LiMgN (Pnma), neutral Mg vacancy, Mg-rich; r2SCAN meta-GGA; formation energy 4.03 eV